We ran r²SCAN on the Zr-Pd compound Zr2Pd3 in #139 and found that its orbital-resolved DOS at E_F for Zr 4d (eV⁻¹ per Zr atom) is 0.87 and its orbital-resolved DOS at E_F for Pd 4d (eV⁻¹ per Pd atom) is 0.18.
We ran r²SCAN on Ag4 Ge2 Sc3 Si2 in #71 and found that its orbital-resolved DOS at E_F for Sc 3d (eV⁻¹ per Sc atom) is 0.48, its orbital-resolved DOS at E_F for Ag 4d (eV⁻¹ per Ag atom) is 0.055, its orbital-resolved DOS at E_F for Ge 4s (eV⁻¹ per Ge atom) is 0.009, its orbital-resolved DOS at E_F for Ge 4p (eV⁻¹ per Ge atom) is 0.10 and its orbital-resolved DOS at E_F for Si 3p (eV⁻¹ per Si atom) is 0.24.
We ran r²SCAN on Mg4Pt2Zn in R-3m and found that its orbital-resolved DOS at E_F for Pt 5d (eV⁻¹ per Pt atom) is 0.14 and its orbital-resolved DOS at E_F for Zn 3d (eV⁻¹ per Zn atom) is 0.003.
When ZrV5Mo6 in Immm is calculated with r²SCAN, the orbital-resolved DOS at E_F for Zr 4d (eV⁻¹ per Zr atom) is 0.56, the orbital-resolved DOS at E_F for V 3d (eV⁻¹ per V atom) is 0.72 and the orbital-resolved DOS at E_F for Mo 4d (eV⁻¹ per Mo atom) is 0.62.
When Sr3Pt4Zn4 in Immm is calculated with r²SCAN, the orbital-resolved DOS at E_F for Sr 4d (eV⁻¹ per Sr atom) is 0.36, the orbital-resolved DOS at E_F for Pt 5d (eV⁻¹ per Pt atom) is 0.21 and the orbital-resolved DOS at E_F for Zn 3d (eV⁻¹ per Zn atom) is 0.009.
When the Ca-Cu-In compound Ca12Cu6In in #204 is calculated with r²SCAN, the orbital-resolved DOS at E_F for Ca 3d (eV⁻¹ per Ca atom) is 0.61, the orbital-resolved DOS at E_F for Cu 3d (eV⁻¹ per Cu atom) is 0.051, the orbital-resolved DOS at E_F for In 5s (eV⁻¹ per In atom) is 0.006 and the orbital-resolved DOS at E_F for In 5p (eV⁻¹ per In atom) is 1.17.
When Y6IrTe2 (yttrium iridium telluride) in #189 is calculated with r2SCAN+rVV10, the orbital-resolved DOS at E_F for Y 4d (eV⁻¹ per Y atom) is 0.97, the orbital-resolved DOS at E_F for Ir 5d (eV⁻¹ per Ir atom) is 0.40, the orbital-resolved DOS at E_F for Te 5s (eV⁻¹ per Te atom) is 0.008 and the orbital-resolved DOS at E_F for Te 5p (eV⁻¹ per Te atom) is 0.060.
We ran r²SCAN on RhPd8Pt2 in C2/m and found that its orbital-resolved DOS at E_F for Rh 4d (eV⁻¹ per Rh atom) is 1.39, its orbital-resolved DOS at E_F for Pd 4d (eV⁻¹ per Pd atom) is 0.99 and its orbital-resolved DOS at E_F for Pt 5d (eV⁻¹ per Pt atom) is 1.23.